Computed values

Crystal  Case  Method  Remark  ⟨E$_{seg}$⟩ per antisite atom (bulk NiAl substitutional reference, negative if bound) [eV]
Al substituting for Ni at the asymmetric 35.4° grain boundary (1 -4 1)/(-11 -4 5) (Σ27) in CsCl-type NiAl  lowest arrangement found, 7.66 antisite atoms per nm²  RPBE  not checked against measurements; may depend on the cell's size  -1.08